ordered PtS0.5Se1.5 (C2/m) was studied in optB88-vdW (remark: doubtful: it relaxed to a cell whose proportions differ from the given one's by over 8%), where its mean density of states in a window of roughly ±0.4 eV centred on EF equals 0.175 states/eV per atom and its ΔE relative to the Pm configuration equals -0.528 meV atom⁻¹.
HfTa2WC4 (R3m) ((0001) biaxial strain, ε = -3%) was studied in DFT-PBEsol, where its mean density of states in a window of roughly ±0.4 eV centred on EF equals 0.296 states/eV per atom, its elastic strain energy equals 42.50 meV atom⁻¹ and its average in-plane normal stress (+ tensile, − compressive) equals -20.97 GPa.
MgCo6Ge3Si3 (P-6m2) (external pressure of 3 GPa) was studied in RPBE, where its mean density of states in a window of roughly ±0.4 eV centred on EF equals 0.520 states/eV per atom.
Ta2Nb2V2C5N (Pm) (+1% biaxial strain in the (001) plane) was studied in DFT-PBEsol, where its mean density of states in a window of roughly ±0.4 eV centred on EF equals 0.456 states/eV per atom, its elastic strain energy equals 2.126 meV atom⁻¹ and its average in-plane normal stress (+ tensile, − compressive) equals 3.305 GPa.
SnPbSi2P2As2 (Cm) was studied in DFT-PBEsol, where its mean density of states in a window of roughly ±0.4 eV centred on EF equals 0.364 states/eV per atom.
Ga2In3BN6 (Amm2) was studied in WC (remark: doubtful), where its mean density of states in a window of roughly ±0.4 eV centred on EF equals 0.117 states/eV per atom.
Ag2CoSnO4 (C2/m) (ferromagnetic (001) planes stacked antiferromagnetically) was studied in DFT (LDA) (remark: doubtful), where its mean density of states in a window of roughly ±0.4 eV centred on EF equals 0.525 states/eV per atom.
Within SCAN, TiAl (Pmm2) is found to have a mean density of states in a window of roughly ±0.4 eV centred on EF of 0.991 states/eV per atom.
Ta3AlC2 (P63/mmc) was studied in DFT (LDA), where its mean density of states in a window of roughly ±0.4 eV centred on EF equals 0.200 states/eV per atom.
Within SCAN, ScRu2 (P63/mmc) is found to have a mean density of states in a window of roughly ±0.4 eV centred on EF of 0.930 states/eV per atom.
Fe3Al3Se4O4 (R3m) (on the lattice of Fe3Al3S4O4) was studied in DFT-PBE, where its mean density of states in a window of roughly ±0.4 eV centred on EF equals 0.405 states/eV per atom, its spin polarization near the Fermi level equals -19.75 % and its largest on-site spin moment equals 2.528 μ_B.
CuSn5O6 (P4mm) ((001) biaxial strain, ε = +1.2%) was studied in rev-vdW-DF2, where its mean density of states in a window of roughly ±0.4 eV centred on EF equals 0.150 states/eV per atom, its elastic strain energy equals 2.603 meV atom⁻¹ and its average in-plane normal stress (+ tensile, − compressive) equals 2.105 GPa.
Within DFT-PBEsol, Zr6BSnSi (P-6) is found to have a mean density of states in a window of roughly ±0.4 eV centred on EF of 0.739 states/eV per atom.
Ti3VSi8 (Amm2) was studied in DFT-PBE, where its mean density of states in a window of roughly ±0.4 eV centred on EF equals 0.381 states/eV per atom.
Within DFT (LDA), CaZrCo5Ni5 (Cmm2) is found to have a mean density of states in a window of roughly ±0.4 eV centred on EF of 1.264 states/eV per atom, a spin polarization near the Fermi level of -49.60 % and a largest on-site spin moment of 1.458 μ_B.
Within rev-vdW-DF2, Ta5N6 (P63/mcm) (remark: doubtful) is found to have a mean density of states in a window of roughly ±0.4 eV centred on EF of 0.279 states/eV per atom.
Within r²SCAN+D3(BJ), ordered WSe0.25Te1.75 (Pm) ((001) biaxial strain, ε = +1.5%) is found to have a mean density of states in a window of roughly ±0.4 eV centred on EF of 0.248 states/eV per atom, an elastic strain energy of 6.189 meV atom⁻¹ and an average in-plane normal stress (+ tensile, − compressive) of 2.467 GPa.
Within DFT (LDA), Hf3NbS8 (P2/m) (uniaxially strained by -1.5% along [010]) is found to have a mean density of states in a window of roughly ±0.4 eV centred on EF of 0.245 states/eV per atom.
Within DFT-PBEsol, Fe13Mn3 (P4/mmm) ((001) biaxial strain, ε = +1.5%) is found to have a mean density of states in a window of roughly ±0.4 eV centred on EF of 1.119 states/eV per atom, a spin polarization near the Fermi level of 41.54 %, a largest on-site spin moment of 2.236 μ_B, an elastic strain energy of 4.460 meV atom⁻¹ and an average in-plane normal stress (+ tensile, − compressive) of 4.546 GPa.
WRe3O12 (Pmm2) was studied in WC (remark: doubtful), where its mean density of states in a window of roughly ±0.4 eV centred on EF equals 0.352 states/eV per atom.
Within DFT-PBEsol, Al3Ga3N4As2 (P3m1) is found to have a mean density of states in a window of roughly ±0.4 eV centred on EF of 0.146 states/eV per atom.
Li8WO6 (R-3) was studied in DFT (LDA) (remark: doubtful), where its mean density of states in a window of roughly ±0.4 eV centred on EF equals 0.440 states/eV per atom.
Within vdW-DF-cx, Pb2SnNb3O9 (P-3m1) (uniaxially strained by -2% along [11-20]) is found to have a mean density of states in a window of roughly ±0.4 eV centred on EF of 0.346 states/eV per atom.
Within DFT-PBE, MnPO4 (Cmcm) is found to have a mean density of states in a window of roughly ±0.4 eV centred on EF of 0.134 states/eV per atom, a spin polarization near the Fermi level of 99.90 % and a largest on-site spin moment of 3.673 μ_B.
Within PBE+D3, a 2D slab of Cl is found to have a mean density of states in a window of roughly ±0.4 eV centred on EF of 0.470 states/eV per atom.
Within revTPSS, NbW2Mo3C6 (P3m1) (uniaxially strained by +3% along [11-20]) is found to have a mean density of states in a window of roughly ±0.4 eV centred on EF of 0.289 states/eV per atom.
Hf2VNbO8 (Pmm2) was studied in DFT-r2SCAN, where its mean density of states in a window of roughly ±0.4 eV centred on EF equals 0.167 states/eV per atom, its spin polarization near the Fermi level equals 69.62 % and its largest on-site spin moment equals 1.771 μ_B.
Within DFT (LDA), SnCd7S2Se6 (P4mm) is found to have a mean density of states in a window of roughly ±0.4 eV centred on EF of 0.179 states/eV per atom.
InBN2 (P-6m2) was studied in revTPSS, where its mean density of states in a window of roughly ±0.4 eV centred on EF equals 0.294 states/eV per atom.
magnetite (Fe3O4) (Fd-3m) ((001) biaxial strain, ε = +2.4%) was studied in DFT (LDA) (remark: not the ground state), where its mean density of states in a window of roughly ±0.4 eV centred on EF equals 1.020 states/eV per atom, its spin polarization near the Fermi level equals -30.11 % and its largest on-site spin moment equals 3.486 μ_B. Experimentally, unstrained Fe3O4 (Fd-3m) has an ordered moment of 3.82 μB (for Fe, A site, polarized neutron diffraction).
FeGe2 (Fmmm) ((001) biaxial strain, ε = +2%) was studied in DFT-PBE, where its mean density of states in a window of roughly ±0.4 eV centred on EF equals 0.432 states/eV per atom and its largest on-site spin moment equals 1.410 μ_B. As measured, unstrained FeGe2 (I4/mcm) has an ordered moment of 1 μB (for Fe, 4.2 K, approximate).
TiV4Si3 (I4/mcm) ((001) biaxial strain, ε = -2.4%) was studied in DFT-r2SCAN (remark: doubtful: the average over energy may be far from the value at the Fermi level itself, and can even change the other way), where its mean density of states in a window of roughly ±0.4 eV centred on EF equals 0.795 states/eV per atom.